## substrate-free Hf₀.₅Zr₀.₅O₂ film with a thickness of 6 cation layers, cut parallel to the (111) plane of the polar Pca21 crystal, polar axis c, Hf and Zr in alternate planes, with 1 × (OH⁻ added on the positive face and H⁺ added on the negative face), doped with 2 La for Hf and 1 O vacancy per 45 Å² cell, dopants in the outermost cation layer at the polarization's positive face
LDA on r2SCAN+rVV10 geometries results
remark: not checked against measurements
La solution energy with hexagonal La₂O₃ as reactant and monoclinic HfO₂ as product: -1.204 eV per La

## m-ZrO₂ (1̄11) slab in vacuum (P21/c, 6 cation layers), each face with 2 H₂O taken up, 2 La-for-Zr substitution plus 1 O vacancy per 44 Å² cell, subsurface dopants in the second cation layer
PBEsol on r2SCAN+rVV10 geometries results
remark: not checked against measurements
La solution energy with hexagonal La₂O₃ as reactant and monoclinic ZrO₂ as product: 0.551 eV per La